r2SCAN+rVV10 predicts that the band of the bend of OH bonded to Si (mixed with the Si-O stretch of OH bonded to Si; the higher in wavenumber of 2 such; one mode per cell) at the reacting site after the step In-O-H* + HfCl4 → In-O-HfCl3* + HCl (earlier: InMe3 binds at O-H and loses Me as CH4, then H2O replaces the grafted group's Me with OH, releasing CH4 (twice)) on α-cristobalite SiO2(101) with 4.9 single silanols per nm² (1.6 nm² cell) (remark: not checked against measurements; the product may have lower forms) has an out-of-plane IR intensity per cell of 3.2 km/mol.